ScSbO4 (space group Cmmm, #65), wavelength: 589 / HSE06 with independent particles, at long wavelengths / zero-frequency refractive index n(0) from HSE06 bands in the IPA: 1.91 / long-wavelength birefringence in the independent-particle approximation with HSE06 bands: 0.134
LaMgZnNbN4 (space group P3_1, #144), wavelength: 589 / HSE06 with independent particles, at long wavelengths / zero-frequency refractive index n(0) from HSE06 bands in the IPA: 2.43 / long-wavelength birefringence in the independent-particle approximation with HSE06 bands: 0.004
CrTiNbO6 (space group P-42_1m, #113), wavelength: 193 / HSE06 with independent particles, at long wavelengths / zero-frequency refractive index n(0) from HSE06 bands in the IPA: 2.29 / long-wavelength birefringence in the independent-particle approximation with HSE06 bands: 0.139
ZnAlSbTe (space group R3m, #160), wavelength: 234 / HSE06 with independent particles, at long wavelengths / zero-frequency refractive index n(0) from HSE06 bands in the IPA: 2.86 / long-wavelength birefringence in the independent-particle approximation with HSE06 bands: 0.020
AgScO2 (space group P6_3/mmc, #194), wavelength: 193 / HSE06 with independent particles, at long wavelengths / zero-frequency refractive index n(0) from HSE06 bands in the IPA: 2.13 / long-wavelength birefringence in the independent-particle approximation with HSE06 bands: 0.093
CrNbVO6 (space group P312, #149), wavelength: 193 / HSE06 with independent particles, at long wavelengths / zero-frequency refractive index n(0) from HSE06 bands in the IPA: 2.42 / long-wavelength birefringence in the independent-particle approximation with HSE06 bands: 0.157
Bi3NbO7 (space group C222_1, #20), wavelength: 193 / HSE06 with independent particles, at long wavelengths / zero-frequency refractive index n(0) from HSE06 bands in the IPA: 2.36 / long-wavelength birefringence in the independent-particle approximation with HSE06 bands: 0.040